DFT results

r²SCAN run on Ag₅Fe₃F₁₄ [R3̄m, no. 166] finished: E(trial's own order) − E(lowest order found, collinear or not) = 10.1 meV per magnetic atom, energy gain of noncollinear order at fixed geometry = 11.5 meV per magnetic atom, spin-spin angle θ_ij of the nearest noncollinear pair = 120 degrees, stabilisation energy of non-collinear magnetic order with respect to the lowest-energy collinear order = 10.1 meV per magnetic atom, noncoplanar energy gain ΔE vs. the lowest collinear or coplanar spin arrangement = 0.0 meV per magnetic atom, energy of the FM state above the lowest magnetic order (collinear or noncollinear) = 85 meV per magnetic atom
r²SCAN run on Mg₈Fe₂O₁₁ [C222, no. 21] finished: E(trial's own order) − E(lowest order found, collinear or not) = 47.0 meV per magnetic atom, energy gain of noncollinear order at fixed geometry = 7.4 meV per magnetic atom, spin-spin angle θ_ij of the nearest noncollinear pair = 158 degrees, stabilisation energy of non-collinear magnetic order with respect to the lowest-energy collinear order = 4.7 meV per magnetic atom, noncoplanar energy gain ΔE vs. the lowest collinear or coplanar spin arrangement = 0.0 meV per magnetic atom, energy of the FM state above the lowest magnetic order (collinear or noncollinear) = 392 meV per magnetic atom